At the r²SCAN+rVV10 level, gadolinium replacing hafnium paired with a vacancy of oxygen at the 180-degree domain wall on (010) in polar orthorhombic (Pca21) Hf0.5Zr0.5O2 (with the tetragonal pattern reversed and the polar layers in register, which is locally Pbca, cations ordered in planes that alternate along c, charge +1, defect at (0, 0, 0) and (0.25, -0.25, 0.25) of the non-polar parent's cell, 3-fold O site, one defect per 53 Å² of wall) shows a d_min(Gd) at the lowest-energy domain-wall site of 2.15 angstrom, a Bader charge on Gd at the lowest-energy domain-wall site of 2.17 e, a shortest bond length of Gd in the energetically favoured domain of 2.14 angstrom and a QTAIM (Bader) net charge of Gd in its favored domain of 2.17 e.